formula  symmetry  system  functional  electron affinity χ [eV]
Cd1 Mg1 Te3 Zn1 (10-10) surface  No. 186  3.9 Å thin film  DFT-LDA  3.47
Bi1 Sb1 Se1 Te2 (010) surface  No. 8  8.5 Å thin film  LAK  4.13